Calculations on one H substituting for O in amorphous In-Ga-Zn oxide (In:Ga:Zn = 1:3:2) (charge -1, H coordinated by Zn at 1.63 Å and Ga at 1.77 Å, nearest-neighbour O of H at 2.52 Å) with DFT-r2SCAN (remark: a learned potential made the glass; this method's wavenumbers just missed their lab check) yield a highest-frequency H vibrational mode (harmonic) of 1604 cm^-1 and a net Bader charge of H of -0.45 e. With DFT-r2SCAN, we obtain for H at an interstitial site in amorphous In-Ga oxide (In:Ga = 1:2 at. ratio) (H attached to In (1.87 Å) and a second In (1.88 Å), 2.47 Å from the closest O, charge state q = -1) (remark: a learned potential made the glass; this method's wavenumbers just missed their lab check) a highest-frequency H vibrational mode (harmonic) of 1655 cm^-1 and a net Bader charge of H of -0.46 e. Calculations on H interstitial in 4:2:3 (In:Ga:Zn) amorphous In-Ga-Zn oxide (charge -1, H coordinated by Zn at 1.66 Å and In at 2.01 Å, nearest-neighbour O of H at 2.61 Å) with DFT-r2SCAN (remark: a learned potential made the glass; this method's wavenumbers just missed their lab check) yield a highest-frequency H vibrational mode (harmonic) of 1508 cm^-1 and a net Bader charge of H of -0.46 e. Calculations on an O vacancy holding one H in amorphous In-Zn oxide (In:Zn = 1:3) (charge +1, with H bonded to Zn at 1.74 Å, In at 1.86 Å, and 2.63 Å from the nearest O) with DFT-r2SCAN (remark: a learned potential made the glass; this method's wavenumbers just missed their lab check) yield a highest-frequency H vibrational mode (harmonic) of 1522 cm^-1 and a net Bader charge of H of -0.44 e. With DFT-r2SCAN, we obtain for an O vacancy holding one H in amorphous In-Sn oxide (In:Sn = 9:1) (charge +1, with H bonded to Sn at 2.07 Å, In at 2.10 Å, In at 2.22 Å, and 2.69 Å from the nearest O) (remark: a learned potential made the glass; this method's wavenumbers just missed their lab check) a highest-frequency H vibrational mode (harmonic) of 1056 cm^-1 and a net Bader charge of H of -0.51 e. Calculations on H at an interstitial site in amorphous Ga-Zn oxide (Ga:Zn = 5:1 at. ratio) (charge -1, H coordinated by Ga at 1.61 Å and Zn at 1.68 Å, nearest-neighbour O of H at 2.42 Å) with DFT-r2SCAN (remark: a learned potential made the glass; this method's wavenumbers just missed their lab check) yield a highest-frequency H vibrational mode (harmonic) of 1792 cm^-1 and a net Bader charge of H of -0.41 e. With DFT-r2SCAN, we obtain for an O vacancy capturing one H in amorphous In-Ga-O (In:Ga = 1:1) (charge +1, H coordinated by Ga at 1.66 Å and In at 2.28 Å, nearest-neighbour O of H at 2.55 Å) (remark: a learned potential made the glass; this method's wavenumbers just missed their lab check) a highest-frequency H vibrational mode (harmonic) of 1446 cm^-1 and a net Bader charge of H of -0.47 e. Calculations on an O vacancy filled by one H in amorphous InGaZnO$_4$ (+1 charge state, H–Ga bond length 1.60 Å, shortest H···O distance 2.71 Å) with DFT-r2SCAN (remark: a learned potential made the glass; this method's wavenumbers just missed their lab check) yield a highest-frequency H vibrational mode (harmonic) of 1746 cm^-1 and a net Bader charge of H of -0.44 e.